Calculated properties

Calculations on RuPuB2 [Pnma] with r²SCAN yield a product of resistivity and electron mean free path along the least favourable axis of 58.9 ×10⁻¹⁶ Ω m² and a spin polarization of the current of -23 %.

Calculations on Pd4La2Ca3 [P2_1/c] with r²SCAN yield a product of resistivity and electron mean free path along the least favourable axis of 43.6 ×10⁻¹⁶ Ω m².

With r²SCAN, we obtain for Al3RuSc12 [P4/mmm] a product of resistivity and electron mean free path along the least favourable axis of 34.7 ×10⁻¹⁶ Ω m² and a spin polarization of the current of 14 %.

With r²SCAN, we obtain for Ga2Au3Sr2 [Cmcm] a product of resistivity and electron mean free path along the least favourable axis of 28.4 ×10⁻¹⁶ Ω m².

With r²SCAN, we obtain for InPd2Ti2 [P4_2/mnm] a product of resistivity and electron mean free path along the least favourable axis of 30.2 ×10⁻¹⁶ Ω m².

Calculations on Al5Pt3Zr2 [Cmc2_1] with r²SCAN yield a product of resistivity and electron mean free path along the least favourable axis of 73.4 ×10⁻¹⁶ Ω m².

Calculations on Pd2La [P6/mmm] with r²SCAN yield a product of resistivity and electron mean free path along the least favourable axis of 29.1 ×10⁻¹⁶ Ω m².

Calculations on BiAc6O12 [R-3] with r²SCAN yield a product of resistivity and electron mean free path along the least favourable axis of 210 ×10⁻¹⁶ Ω m² and a spin polarization of the current of -100 %.

With r²SCAN, we obtain for Al3Ti2 [P4/m] a product of resistivity and electron mean free path along the least favourable axis of 16.1 ×10⁻¹⁶ Ω m².

Calculations on LaAu8Ga4 [I4/mmm] with r²SCAN yield a product of resistivity and electron mean free path along the least favourable axis of 17.0 ×10⁻¹⁶ Ω m².

With r²SCAN, we obtain for SnPt2Ca2 [C2/c] a product of resistivity and electron mean free path along the least favourable axis of 30.8 ×10⁻¹⁶ Ω m².

Calculations on SnPd2IrSc4 [R-3m] with r²SCAN yield a product of resistivity and electron mean free path along the least favourable axis of 23.0 ×10⁻¹⁶ Ω m².

Calculations on Ni12FeMn3 [P4/mmm] with r²SCAN yield a product of resistivity and electron mean free path along the least favourable axis of 12.9 ×10⁻¹⁶ Ω m² and a spin polarization of the current of 59 %.

With r²SCAN, we obtain for Ba2AgAu [P21/m] a product of resistivity and electron mean free path along the least favourable axis of 36.9 ×10⁻¹⁶ Ω m².

Calculations on BiMgY2 [P4/mmm] with r2SCAN+rVV10 yield a product of resistivity and electron mean free path along the least favourable axis of 99.6 ×10⁻¹⁶ Ω m².

Calculations on Sn2NiMg2 [C2/m] with r²SCAN yield a product of resistivity and electron mean free path along the least favourable axis of 26.6 ×10⁻¹⁶ Ω m².

With r²SCAN, we obtain for W6V5Ti [Immm] a product of resistivity and electron mean free path along the least favourable axis of 8.02 ×10⁻¹⁶ Ω m².

With r²SCAN, we obtain for CeAl2Ge2 [P-3m1] a product of resistivity and electron mean free path along the least favourable axis of 69.9 ×10⁻¹⁶ Ω m².

Calculations on Ir2RhFe [I4/mmm] with r²SCAN yield a product of resistivity and electron mean free path along the least favourable axis of 8.48 ×10⁻¹⁶ Ω m² and a spin polarization of the current of 5 %.

With r²SCAN, we obtain for PtMoNb14 [P4/mmm] a product of resistivity and electron mean free path along the least favourable axis of 7.71 ×10⁻¹⁶ Ω m².

With r²SCAN, we obtain for CoMg2B6 [Pbam] a product of resistivity and electron mean free path along the least favourable axis of 61.3 ×10⁻¹⁶ Ω m².

With r²SCAN, we obtain for ZrWSi [Pnma] a product of resistivity and electron mean free path along the least favourable axis of 28.8 ×10⁻¹⁶ Ω m².

With r²SCAN, we obtain for TaTiCuS4 [Imma] a product of resistivity and electron mean free path along the least favourable axis of 44.2 ×10⁻¹⁶ Ω m².

Calculations on ordered Y2Mg0.5Zn0.5Al [R-3m] with r²SCAN yield a product of resistivity and electron mean free path along the least favourable axis of 24.9 ×10⁻¹⁶ Ω m².